{"formula": "pristine β-Ga2O3(010)", "case": "Si atom (in H8NSi3; bonded to 3 H and N; Si-N 1.84 Å) of reacted trisilylamine (split into H8NSi3 (on Ga and O) and H (on Ga)), coverage = 0.73/nm2", "xc": "r2SCAN ΔSCF on r2SCAN+rVV10 geometries", "remark": "not checked against measurements; the surface is metastable, as it has a lower form; other products may be lower", "Si 2p3/2 binding energy shift relative to Si bonded to 3 H and N in gas-phase SiH3(NSi2H6) [eV]": 0.44, "ground-state (initial-state) contribution to the Si 2p3/2 CLS relative to Si bonded to 3 H and N in gas-phase SiH3(NSi2H6) [eV]": 1.55, "final-state relaxation contribution to the Si 2p3/2 BE shift with respect to the Si atom bonded to 3 H and N in the gas-phase SiH3(NSi2H6) molecule [eV]": -1.11}
{"formula": "α-cristobalite SiO2(101) with 4.9 Q³ silanols/nm²", "case": "Cl atom (in Cl3HW; bonded to W; Cl-W 2.32 Å; one of 2 alike) of the adsorbed product of the step O-WCl4* + AlHMe2 → O-WHCl3* + AlMe2Cl (earlier: WCl5 binds at O-H and loses Cl as HCl), coverage = 0.61/nm2", "xc": "PBEsol ΔSCF on r2SCAN+rVV10 geometries", "remark": "its lab check passed, but had no case like this; the product may have lower forms", "Cl 2p3/2 binding energy (referenced to the vacuum level of the adsorbate-free surface, calibrated to one measured line) [eV]": 204.16}